First-principles data

1. CuSn (space group Cmcm, no. 63): r2SCAN ε′(633 nm) -19, imaginary permittivity ε″ at 633 nm 22
2. Ba2Pt4InSn3 (space group P-4m2, no. 115): r2SCAN ε′(633 nm) -8.5, imaginary permittivity ε″ at 633 nm 17
3. NiPd (space group Cmcm): r2SCAN ε′(633 nm) -13, imaginary permittivity ε″ at 633 nm 23
4. Sc2ZrNi3 (space group Cmmm, no. 65): r2SCAN ε′(633 nm) 1.4, imaginary permittivity ε″ at 633 nm 9.7
5. ScZrF6 (space group Fm-3m, no. 225): r2SCAN ε′(633 nm) 0.85, imaginary permittivity ε″ at 633 nm 0.06
6. Sr3Pt3Sn (space group Cmcm, no. 63): r2SCAN ε′(633 nm) -0.97, imaginary permittivity ε″ at 633 nm 12
7. Sr2Au3Zn5 (space group P-4m2): r2SCAN ε′(633 nm) -13, imaginary permittivity ε″ at 633 nm 16
8. Y2H2S (space group P-3m1): r2SCAN ε′(633 nm) 0.77, imaginary permittivity ε″ at 633 nm 8.6
9. Rh3PtZn4 (space group R-3m, no. 166): r2SCAN ε′(633 nm) -1.2, imaginary permittivity ε″ at 633 nm 17
10. Pd12PtSb3 (space group P4/mmm, no. 123): r2SCAN ε′(633 nm) -5.1, imaginary permittivity ε″ at 633 nm 31
11. NaSrAg2Te4 (space group I4mm, no. 107): r2SCAN+rVV10 ε′(633 nm) 1.6, imaginary permittivity ε″ at 633 nm 1.2
12. SrCa4Mg2 (space group Cmmm, no. 65): r2SCAN ε′(633 nm) -8.4, imaginary permittivity ε″ at 633 nm 3.8
13. YMg14Al (space group Amm2, no. 38): r2SCAN ε′(633 nm) -26, imaginary permittivity ε″ at 633 nm 15
14. Sc3Ni2Rh (space group P4/mmm): r2SCAN ε′(633 nm) -2.9, imaginary permittivity ε″ at 633 nm 7.6
15. Ta4BAs (space group P4/mcc, no. 124): r2SCAN ε′(633 nm) 3.6, imaginary permittivity ε″ at 633 nm 25
16. PtRh2Te2 (space group Ibam, no. 72): r2SCAN ε′(633 nm) 0.43, imaginary permittivity ε″ at 633 nm 23
17. GdPd2Ge2 (space group I4/mmm, no. 139): r2SCAN ε′(633 nm) -3.9, imaginary permittivity ε″ at 633 nm 9.4
18. Hf2ZrTi3N6 (space group C2/m, no. 12): r2SCAN ε′(633 nm) -11, imaginary permittivity ε″ at 633 nm 3.4
19. Zr3Ni7As4 (space group C2/m, no. 12): r2SCAN ε′(633 nm) 5.0, imaginary permittivity ε″ at 633 nm 21
20. Ca2Au4Zn3Ge (space group P-4m2, no. 115): r2SCAN ε′(633 nm) -17, imaginary permittivity ε″ at 633 nm 18
21. MnFe7 (space group I4/mmm): r2SCAN ε′(633 nm) 0.23, imaginary permittivity ε″ at 633 nm 15
22. MnNiZnGa (space group F-43m, no. 216): r2SCAN ε′(633 nm) -0.42, imaginary permittivity ε″ at 633 nm 8.8
23. Ba2Au2In3 (space group C2/m, no. 12): r2SCAN ε′(633 nm) -9.6, imaginary permittivity ε″ at 633 nm 17
24. RhZn3 (space group I4/mmm): r2SCAN ε′(633 nm) -2.9, imaginary permittivity ε″ at 633 nm 15